DFT (r2SCAN) run on BeCd3S4 (No. 215), (001)-plane biaxial strain: -0.5% finished: static dielectric constant = 9.0
SevenNet-l3i5 (machine-learned potential) run on TaSiC2 (P63mc) finished: formation energy = -0.01 eV per atom